* monoclinic NbZrCaNaO<sub>6</sub> (P2<sub>1</sub>): hybrid DFT (HSE06) computed bandgap 4.8 eV
* PtMo15O47 (P1): hybrid DFT (HSE06) computed bandgap 1.9 eV
* tetragonal CuBF<sub>4</sub> (I-4): hybrid DFT (HSE06) computed bandgap 3.6 eV
* YBiAlRhO6 (P-1): hybrid DFT (HSE06) computed bandgap 3.1 eV
* orthorhombic Gd<sub>3</sub>SiO<sub>5</sub>N (Cmc2<sub>1</sub>): hybrid DFT (HSE06) computed bandgap 4.6 eV
* Ba4Lu3HO7Br2 (I4mm): HSEsol computed bandgap 5.2 eV
* monoclinic GaZn<sub>2</sub>SbN<sub>4</sub> (Pc): DD-r²SCANH with spin-orbit coupling computed bandgap 2.2 eV
* monoclinic Cs<sub>20</sub>As<sub>4</sub>PoS<sub>15</sub>F<sub>8</sub> (Cm): HSEsol computed bandgap 2.6 eV
* triclinic SnGa<sub>7</sub>Mg<sub>15</sub>CuAg<sub>8</sub>S<sub>32</sub> (P1): r²SCANh computed bandgap 1.9 eV
* trigonal Ga<sub>4</sub>Sb<sub>3</sub>As (P3m1): hybrid DFT (HSE06) computed bandgap 0.0 eV [observed: GaAs0.25Sb0.75 (alloy, F-43m): band gap = 0.68 eV (polycrystal, 300 K, optical)]
* orthorhombic CrB (Pnma): DFT (r2SCAN) computed bandgap 0.0 eV [observed: CrB (orthorhombic, Bf type, Cmcm): band gap = 0 eV (metallic, no gap)]
* hexagonal Be<sub>3</sub>SrO<sub>4</sub> (P6<sub>3</sub>22): hybrid DFT (HSE06) computed bandgap 5.8 eV
* monoclinic Mg<sub>2</sub>Ge<sub>3</sub>O<sub>8</sub> (C2/m): hybrid DFT (HSE06) computed bandgap 5.4 eV
* monoclinic TaAgO<sub>3</sub> (C2/c): hybrid DFT (HSE06) computed bandgap 3.4 eV
* α-PbO2-type GeO<sub>2</sub> (Pbcn): G0W0 with spin-orbit coupling computed bandgap 4.5 eV [observed: GeO2 (rutile, P42/mnm): band gap = 4.68 eV]
* CuAlS2 (Pna21): hybrid DFT (HSE06) computed bandgap 3.3 eV [observed: CuAlS2 (chalcopyrite): band gap = 3.5 eV (approximate)]